{"compound": "intermetallic ZrZn3", "space_group": "I4/mmm", "method": "PET-MAD-S 1.6 (machine-learned potential)", "mean atomic volume [Å^3/atom]": 16}